DFT results

DFT-r2SCAN predicts that a (010)-oriented surface of β-SnB4O7 has a surface energy γ of 0.58 J/m^2.